Q: What does RPBE give for an isolated Pt adatom on strained Ni(111) (in-plane ε$_{xx}$ = ε$_{yy}$ = −1.5%)?
A: The nearest-neighbour distance to Ni at the saddle point for the most facile hop is 2.39 Å, the transition-state height above the clean surface's topmost atom, for the lowest-barrier hop is 1.93 Å, the net Bader charge at the saddle point of the lowest-energy hopping path is -0.39 e and the abs(μ$_{spin}$) on the adatom (Hirshfeld, easiest-hop saddle) is 0.41 Bohr magnetons.

Q: What does PBEsol give for a single Co atom adsorbed on a pseudomorphic Ni bilayer on Ru(0001) (remark: the added element's arrangement is assumed)?
A: The nearest-neighbour distance to Ni at the saddle point for the most facile hop is 2.17 Å, the transition-state height above the clean surface's topmost atom, for the lowest-barrier hop is -0.03 Å, the net Bader charge at the saddle point of the lowest-energy hopping path is 0.06 e and the abs(μ$_{spin}$) on the adatom (Hirshfeld, easiest-hop saddle) is 1.84 Bohr magnetons.